First-principles data

Q: What does DFT (r2SCAN) give for InLiN4Si2 (space group Pc)?
A: The E_form is -1.02 eV atom⁻¹.

Q: What does DFT (PBE) give for BaCr2NdO6 (space group Fm-3m)?
A: The G is 102 GPa and the Young modulus is 257 GPa.